{"compound": "ZrRhNiZn", "space_group": "F-43m", "method": "r2SCAN+rVV10", "density of states within about 0.2 eV of the Fermi level [states/eV per atom]": 0.698, "mean Fermi velocity [10⁵ m/s]": 3.997}
{"compound": "In3Al2P3As2", "space_group": "R3m", "system": "at 6 GPa", "method": "DFT-LDA", "volume [Å³ per atom]": 22.2}
{"compound": "Cd4HgSTe4", "space_group": "R3m", "method": "Stillinger-Weber (force field)", "bulk modulus [GPa]": 46}
{"compound": "TiPtHg", "space_group": "P4/nmm", "method": "r2SCAN+SOC", "volume [Å³ per atom]": 17.6}
{"compound": "chalcopyrite AgGaTe2", "system": "-2.25% uniaxial strain along [110], other dimensions held", "method": "DD-RSH-CAM", "computed band gap [eV]": 1.44, "observed": "unstrained AgGaTe2 (chalcopyrite, I-42d): band gap 1.32 eV (298 K, direct)"}
{"compound": "Pt5InSi", "space_group": "P4/mmm", "method": "DFT (PBEsol)", "volume [Å³ per atom]": 15.7}
{"compound": "RbCsHgTe", "space_group": "F-43m", "method": "DFT (PBEsol)", "remark": "without LO-TO splitting", "highest zone-center phonon frequency [cm⁻¹]": 78}
{"compound": "Cs2SrCaH6", "space_group": "Fm-3m", "method": "DFT (r2SCAN)", "volume [Å³ per atom]": 21.2}